Computed values

r2SCAN gives trigonal Ti2ZrC3 [P-3m1] a density of 5.55 g/cm³, an energy above competing phases of 61 meV/atom, a cohesive energy of 7.24 eV/atom and a states at Fermi level of 0.13 per eV per atom.

r2SCAN predicts that rhombohedral ScNi2SbO6 [R3] has a density of 5.84 g/cm³, an energy above competing phases of -3 meV/atom and a cohesive energy of 5.30 eV/atom.

r2SCAN+rVV10 gives orthorhombic Ga10La3Li [Pmmm] a density of 6.43 g/cm³, an energy above competing phases of 33 meV/atom, a cohesive energy of 3.80 eV/atom and a states at Fermi level of 0.30 per eV per atom.

In experiments on ZnAs2 (P21/c), the density is 4.94 g/cm³ (monoclinic). r2SCAN+rVV10 predicts that monoclinic zinc diarsenide [P2_1/c] has a density of 5.20 g/cm³, an energy above competing phases of -72 meV/atom and a cohesive energy of 2.80 eV/atom.

r2SCAN gives orthorhombic InSbSe [Pnma] a density of 5.68 g/cm³, an energy above competing phases of -18 meV/atom and a cohesive energy of 2.96 eV/atom.

r2SCAN predicts that cubic ZnCa3O [Pm-3m] has a density of 3.02 g/cm³, an energy above competing phases of 55 meV/atom, a cohesive energy of 3.45 eV/atom and a states at Fermi level of 0.52 per eV per atom.

r2SCAN predicts that trigonal Fe7V2 [P-3m1] has a density of 7.59 g/cm³, an energy above competing phases of -2 meV/atom, a cohesive energy of 4.78 eV/atom and a states at Fermi level of 0.40 per eV per atom.

Experimentally, TlCaCl3 (phase not stated) has a density of 3.77 g/cm³. r2SCAN+rVV10 gives TlCaCl3 [Pnma] a density of 4.10 g/cm³, an energy above competing phases of 8 meV/atom and a cohesive energy of 3.88 eV/atom.

r2SCAN predicts that orthorhombic Nd4PTe3 [Cmmm] has a density of 6.71 g/cm³, an energy above competing phases of 12 meV/atom and a states at Fermi level of 0.39 per eV per atom.

r2SCAN predicts that tetragonal IrCo [I4_1/amd] has a density of 16.51 g/cm³, an energy above competing phases of 60 meV/atom, a cohesive energy of 5.87 eV/atom and a states at Fermi level of 0.95 per eV per atom.

r2SCAN predicts that hexagonal Nd5Sb3 [P6_3/mcm] has a density of 7.33 g/cm³, an energy above competing phases of -16 meV/atom and a states at Fermi level of 0.76 per eV per atom.

r2SCAN gives orthorhombic TiCd2O4 [Pbam] a density of 6.70 g/cm³, an energy above competing phases of 50 meV/atom and a cohesive energy of 4.73 eV/atom.

r2SCAN+rVV10 predicts that trigonal Bi2Ge2S5 [P-3m1] has a density of 5.75 g/cm³, an energy above competing phases of 85 meV/atom and a cohesive energy of 3.48 eV/atom.

When La2O2(SO4) (C2/c) is measured, the density is 5.58 g/cm³ (X-ray density). r2SCAN+rVV10 gives monoclinic lanthanum oxysulfate [C2/c] a density of 5.51 g/cm³, an energy above competing phases of -134 meV/atom and a cohesive energy of 6.20 eV/atom.

optB86b-vdW gives cubic ordered Sn0.125Ge0.875F4 [I-43m] a density of 3.21 g/cm³ and an energy above competing phases of 22 meV/atom.

r2SCAN+U+rVV10 gives Mn3Ga2O8 [C2/m] a density of 5.24 g/cm³ and an energy above competing phases of 75 meV/atom.